Calculated properties

crystal  symmetry  functional  remark  formation energy referenced to the Pmm2 phases of Nb₃AlCN₃ and Ta₃AlCN₃ [meV per atom]
AlNb₂TaCN₃  Pmm2, orthorhombic  DFT-PBE  doubtful: the cell and its end members may not have kept one structure  9.248
AlNbTa₂CN₃  Pmm2, orthorhombic  DFT-PBEsol  doubtful: it includes the strain energy of another functional's geometry  -17.64